According to HSE06 hybrid DFT, a (100)-oriented surface of monoclinic Sc4GeO8 (C2/m) (15.1 Å film) has a VBM depth below vacuum of 8.95 eV. At the HLE17 level, a (001)-oriented surface of tetragonal iron trialuminide (FeAl3) (P42/mnm) (15.7 Å film) shows a VBM depth below vacuum of 4.54 eV. At the DFT (PBEsol) level, the (100) surface of RbKSb2S4 (C2) (15.2 Å film) shows a VBM depth below vacuum of 4.37 eV. At the HSE06 hybrid DFT level, the (001) surface of LiYF4 (I41/a) (13.3 Å film) shows a VBM depth below vacuum of 10.33 eV. According to rev-vdW-DF2, a two-dimensional (2D) nanosheet of rhombohedral Na2HfI6 (sodium hafnium iodide) (R-3) (3 layers) has a VBM depth below vacuum of 6.57 eV. At the sX-LDA level, a two-dimensional (2D) nanosheet of SiBiTe3 shows a VBM depth below vacuum of 5.84 eV. At the r2SCAN meta-GGA level, a (11-20)-oriented surface of trigonal Th2N2S (P-3m1) (8.0 Å film) shows a VBM depth below vacuum of 3.84 eV. According to rVV10, a two-dimensional (2D) nanosheet of monoclinic SnTeS4 (P2/m) (1 layer) has a VBM depth below vacuum of 6.23 eV.